DFT results

- YbCuSb [P63mc], (11-20) surface, 8.9 Å film: rMS-RPBEl (remark: 4f levels left out) computed smallest valence-to-conduction band gap at the same k-point 0.387 eV
- La2Ir4RhGe3 [C222], Pt substituting for Ir (site 1 of 3), 1 in 12: DFT-PBEsol (remark: doubtful: it relaxed to a cell whose proportions differ from the given one's by over 8%) substitutional energy -0.24 eV
- HfSrP2O8 [C2/m], germanium dopant on a phosphorus site (Ge_P), substitution level 1/6: DFT-r2SCAN net spin magnetic moment per cell 1 μB, maximum atom-resolved spin moment 0.740 μB
- GaY2Si2 [P4/mbm], zinc dopant on a gallium site (Zn_Ga), substitution level 1/6: DFT-HSE06 density of states within about 0.4 eV of the Fermi energy 0.280 states/eV per atom
- MgYZn4 [P6/mmm], neutral Y vacancy, 36-atom cell, from the pure elements: DFT (LDA) (remark: doubtful: it includes the strain energy of another functional's geometry) formation energy 3.48 eV
- WTaS2Se2, arsenic dopant on a selenium site (As_Se) (next to 1 Ta and 2 W) in a sheet, substitution level 1/12: r²SCAN+SOC density of states within about 0.4 eV of the Fermi energy 0.409 states/eV per atom
- Al5NiLa3 [P31m], tin dopant on an aluminum site (Sn_Al) (9-fold site), substitution level 1/15: DFT-HSE06 density of states within about 0.4 eV of the Fermi energy 0.416 states/eV per atom
- α-Ga2O3 [R-3c], (0001) surface, 6.7 Å film: PBEsol+D3 valence band maximum below the vacuum level 6.97 eV
- MnAg2Au6Cu2 [C2/m]: DFT (LDA) density of states within about 0.4 eV of the Fermi energy 0.308 states/eV per atom, near-EF spin polarization -10.90 %, maximum atom-resolved spin moment 3.886 μB
- CaMg5Se6 [C2/m]: HISS+SOC computed smallest valence-to-conduction band gap at the same k-point 3.826 eV, hole conductivity effective mass (directional harmonic mean) 0.381 m_e
- CaAu7 [Fm-3m], neutral Au interstitial, 32-atom cell, Ca-rich: DFT-HSE06 (remark: doubtful: it includes the strain energy of another functional's geometry) formation energy 1.89 eV
- CoAuIn2Sb2 [R-3m], (11-20) face, d_slab = 6.7 Å: DFT-PBEsol density of states within about 0.2 eV of the Fermi energy 0.609 states/eV per atom
- SrMgC4 [C2/m]: DFT-r2SCAN hole conductivity effective mass (directional harmonic mean) 1.963 m_e
- In2Ti3Se6 [C2/m], (0 1 0) face, d_slab = 10.6 Å: GAM density of states within about 0.2 eV of the Fermi energy 0.608 states/eV per atom
- CsPbBiCl6 [P312]: DFT-r2SCAN average electron effective mass 0.86 m_e
- GaAuNi2 [Pmma], (1 0 0) face, d_slab = 8.9 Å: TM E_vac − EF 4.43 eV
- GaRh2Hf [P4/mmm], neutral vacant hafnium site (Va_Hf), 32 atoms per supercell: HSE12s density of states within about 0.4 eV of the Fermi energy 0.251 states/eV per atom
- BaNiSi [P4/nmm]: SevenNet-l3i5 (machine-learned potential) formation energy -0.47 eV/atom
- Mo3WSe5Te3 [Pm], iodine dopant on a tellurium site (I_Te) (site 2 of 3), substitution level 1/6: MACE-MPA-0 (machine-learned potential) (remark: doubtful: it includes the strain energy of another functional's geometry) substitutional energy 0.72 eV
- Nb3KRb2O9 [P3m1]: DFT-r2SCAN (remark: doubtful) hole conductivity effective mass (directional harmonic mean) 1.736 m_e
- Zn4Cd2Mg6Te9S3 [Pm]: DFT-PBEsol cell volume per atom 29.0 A^3/atom
- GeSi5 [P2/c], (0 1 0) face, hydrogen-terminated film, 10.9 Å thick: optB88-vdW (remark: doubtful: the cell's symmetry or starting geometry may have kept it from a lower structure) electron affinity (EA) 3.68 eV
- Al6Co5Ir [Cmmm]: PET-OMat-S (machine-learned potential) cell volume per atom 12.0 A^3/atom
- AlZnMn2 [P4/mmm]: PET-OMat-S (machine-learned potential) cell volume per atom 13.3 A^3/atom
- AgInSe2O8 [C2/m], neutral O vacancy (site 1 of 3), 36-atom cell: DFT-HSE06 computed widest gap in the density of states around EF 3.154 eV, computed energy separation between the highest filled and lowest empty states 3.154 eV
- In3Ga2As4Sb [Cm]: PET-OMat-S (machine-learned potential) θD^el 248.7 K
- Bi3PtBa [P1], potassium dopant on a barium site (K_Ba), substitution level 1/6: DFT-PBEsol density of states within about 0.4 eV of the Fermi energy 0.485 states/eV per atom
- AlYCO [P63mc], (11-20) face, d_slab = 8.6 Å: DFT-r2SCAN valence band maximum below the vacuum level 3.45 eV
- Ga3Al5As7Sb [Cm], neutral Al-on-As antisite (site 6 of 7), 32-atom cell: DFT (LDA) (remark: doubtful: the moment doesn't fit the electron count, so bands are partly filled on this k-mesh) net spin magnetic moment per cell 0.764 μB, maximum atom-resolved spin moment 0.054 μB
- SnV3O8 [P2], tantalum dopant on a vanadium site (Ta_V) (site 2 of 3), substitution level 1/6: DFT-r2SCAN a-axis lattice constant 4.573 angstrom, b-axis length 5.542 angstrom, lattice constant c 4.989 angstrom, mean distance between the dopant and its 6 nearest neighbours 1.976 angstrom, change in average atomic volume 2.747 %
- Al2NiRh [Fm-3m]: DFT-r2SCAN formation energy -0.86 eV/atom
- In7Ir3 [Im-3m]: DFT-HSE06 computed energy separation between the highest filled and lowest empty states 0.000 eV